pristine (10-10) face of AlN, ordered monolayer of the carboxylic acid C13H10O2 (R-COOH → RCOO* + H*, R = biphenyl-4-yl, H* on a surface anion) | optB88-vdW on rev-vdW-DF2 geometries (remark: this kind of calculation missed its lab check) | energetically most favorable coverage on a per-molecule basis (out of 2.59, 3.24 and 4.32) 3.24 molecules/nm²
H2O on Ru(0001) precovered with C8H12 (1,5-cyclooctadiene) at 1.3 per nm², 1.59 nm² cell, cod: 1,5-cyclooctadiene | r2SCAN+rVV10//rev-vdW-DF2 (remark: the same calculation in rev-vdW-DF2 missed its lab check on clean surfaces) | E_ads (negative if bound) -0.63 eV
a-GaZnO (Ga:Zn = 1:1), O atom (of those within 4 Å) whose 1s level changes most at an O vacancy (charge +2) | r2SCAN with a full core hole (remark: such values missed their lab check; a learned potential made the glass; most sites include a lasting rearrangement of the glass) | mean of 36 site-resolved O K-edge NEXAFS onsets (threshold of 0.25 Mb, spectra broadened by 1 eV and calibrated to the experimental peak of ZnO) 532.46 eV | 36-site minimum of the O K-shell photoabsorption threshold Eth (0.25 Mb crossing, 1 eV smearing, calibrated to the experimental ZnO peak position) 531.50 eV | maximum O K-edge absorption onset over 36 sites (cross-section threshold 0.25 Mb, 1 eV broadening, calibrated to the measured ZnO peak) 533.29 eV | spread (1 s.d.) of the X-ray absorption onset at the oxygen K edge among 36 sites 0.47 eV | mean O K-edge leading-edge position at 0.25 Mb for the 12 sites with 2 Ga and 1 Zn in the first coordination shell (1 eV broadening, calibrated to the experimental ZnO peak position) 532.40 eV | mean O K-edge leading-edge position at 0.25 Mb for the 3 sites with 2 Ga and 2 Zn in the first coordination shell (1 eV broadening, calibrated to the experimental ZnO peak position) 532.65 eV
an extra Ti atom in amorphous SiOₓ with x = 1.5, charge 0, mean over cells' lowest sites | PBEsol on r2SCAN geometries (remark: not checked against measurements; the glass is a bond-switching model; the glass settled further in some cells) | heat of solution relative to bulk Ti 2.16 eV | solution energy relative to an isolated Ti atom -3.67 eV
polar orthorhombic HfO2 (Pca21, orthorhombic), substitutional La on the Hf site (La_Hf), spin-polarized, total moment 3 μB at charge state +2 and 2 μB at charge state +1 | HSE06 + one-dimensional multiphonon theory (remark: the same atoms are lower as another defect; the spin is unsure; such values missed their lab check badly, and real capture can be far faster) | direct non-radiative multiphonon capture cross-section for holes at room temperature, defect initially in charge state +1 3.3e-18 cm² | direct non-radiative multiphonon capture cross-section for holes at 150 K, defect initially in charge state +1 1e-19 cm² | direct non-radiative multiphonon capture cross-section for holes at 450 K, defect initially in charge state +1 1.8e-17 cm² | direct multiphonon hole capture coefficient at room temperature for the defect in charge state +1 2.1e-11 cm³/s | local Arrhenius activation energy of the cross-section for capturing a hole at charge +1, near 300 K 0.12 eV
Cu diffusion along the Σ5 (001) twist grain boundary in fcc Ir | RPBE (remark: the same calculation in r2SCAN missed its lab check) | Cu_Ir–V_Ir pair migration barrier along [310] 1.06 eV | Cu_Ir–V_Ir pair migration barrier along [-130] 1.08 eV | Cu interstitial/interstitialcy migration energy, [310] direction 1.10 eV | Cu interstitial/interstitialcy migration energy, [-130] direction 1.10 eV
reaction SiHCl3* → SiHCl2* + Cl* on Ru/Si-terminated CsCl-type RuSi(110) precovered with 7.2 Cl per nm², surface cell area 0.97 nm² | harmonic transition-state theory on optB88-vdW//rev-vdW-DF2 (remark: the same calculation in rev-vdW-DF2 missed its lab check on clean surfaces' barriers; the surface itself rearranges; the layer rearranges into a higher form than its reference, and a lower one may exist; DFT didn't follow the whole path) | base-10 logarithm of the forward reaction rate constant in s⁻¹ at 200 °C -6.6 | base-10 logarithm of the forward reaction rate constant in s⁻¹ at 300 °C -3.5 | base-10 logarithm of the forward reaction rate constant in s⁻¹ at 400 °C -1.3 | decadic logarithm of the reactive sticking coefficient at 300 °C in the absence of blocking by the layer -15.3
BH3* dissociation to BH2* + H* at the (111) surface of platinum | rev-vdW-DF2 (remark: not checked against measurements) | energy change of the surface reaction, each species adsorbed on its own -0.15 eV
amorphous In-Ga-Zn oxide (In:Ga:Zn = 4:1:1), O atom (bonded to 2 In and 2 Zn at 1.97 to 2.31 Å), defect-free, quenched sample 5 | HSE06 on r2SCAN geometries (remark: such values missed their lab check; a learned potential made the glass) | C_Q (e²qQ/h) of ¹⁷O -3.01 MHz
a-InZnO (In:Zn = 1:5), Zn atom (bonded to 3 O; to 4 O without the defect; 3.49 Å from the defect) at interstitial H (charge -1; as a hydroxyl; nearest metals Zn at 2.2 Å, Zn at 2.3 Å, Zn at 2.4 Å, Zn at 2.4 Å and Zn at 2.5 Å) | LAK on r2SCAN geometries (remark: such values missed their lab check; a learned potential made the glass; metals trap two of the electrons, and in HSE06 such forms are almost never as stable as charge +1; includes a lasting rearrangement of the glass) | C_Q(⁶⁷Zn) 48.9 MHz
Al-on-Hf substitutional defect near the amorphous HfO2/amorphous Al2O3 heterointerface, 1.1 Å deep in the a-HfO2 layer measured from interface 2, bonded to 6 O | HSE06 (remark: one site in one model; a metastable level; this method missed its lab check; includes rebonding) | unrelaxed trap level (0 → -1, initial-state geometry) above the valence band top of amorphous HfO2 3.01 eV | lattice relaxation energy following the vertical 0 → -1 transition 1.95 eV | ΔQ between the relaxed geometries of charge states 0 and -1 5.8 amu^½ Å
single W adatom on the Cu_0.75Au_0.25 top layer of Cu(111) | transition-state theory on PBEsol with r2SCAN+rVV10's prefactor (remark: not checked against measurements; the added element's arrangement is assumed; the prefactor is assumed, and may be tenfold off) | rate constant kex(25 °C) per path for exchange with a surface atom 2.5 s⁻¹ | rate constant kex(100 °C) per path for exchange with a surface atom 580 s⁻¹ | rate constant kex(250 °C) per path for exchange with a surface atom 290000 s⁻¹ | rate constant kex(400 °C) per path for exchange with a surface atom 9.2e+06 s⁻¹
β-Si3N4(0001) with 6.0 NH2/nm² and 6.0 NH/nm², band of the rock of NH2 bonded to Si (3 modes per cell) at the reacting site before the step N-H* + Ru(EtCp)(dmpd) → N-Ru(EtCp)* + Hdmpd (dmpd = 2,4-dimethylpentadienyl), cell area 1.5 nm² | rev-vdW-DF2 (remark: such values missed their lab check in r2SCAN+rVV10) | mean harmonic wavenumber weighted by IR intensity 863 cm⁻¹
non-crystalline Al2O3 with 7.2 F atoms per square nanometre, ligand transfer F* + Al(C2H5)3 → C2H5* + AlF(C2H5)2, which hands C2H5 to a top Al atom (originally bonded to 2 O and 2 F), 1.11 nm² surface cell | RPBE//r2SCAN+rVV10 (remark: r2SCAN+rVV10 missed its lab check on barriers; a higher saddle may lie on the way; one patch of a glass that a learned potential made; the surface is metastable, as it has a lower form) | Ea from the adsorbed state 0.60 eV | ETS relative to the separated reactants 0.06 eV | Ea,rev (from the adsorbed products) 0.08 eV
monoclinic ZrO2 (P21/c), Si on Zr's site next to Sr on Zr's site, charge -1, spin 1/2, about C1 symmetry, nucleus: Zr with 7 O at 2.03 to 2.24 Å, 2.21 Å from the atom with the most spin | DD-PBE0 on HSE06 geometries (remark: this charge is never the stable one) | CQ(⁹¹Zr) 29.5 MHz | spin density integrated over the atom's Voronoi cell -0.007 electrons
diamond-cubic Ge, pair made of an interstitial H atom and a lattice vacancy (H_i–V_Ge), at the measured lattice, charge 0, spin 1/2, about Cs symmetry, nucleus: H with 1 Ge at 1.54 Å, part of the defect, 2.75 Å from the atom with the most spin | PBEsol on HSE06 geometries (remark: probably depends on the cell's size; sensitive to the k-mesh; rough, as it's sensitive to the k-mesh) | ¹H isotropic hyperfine coupling constant -0.86 MHz | ¹H anisotropic hyperfine constant b (A∥ = a + 2b) 1.39 MHz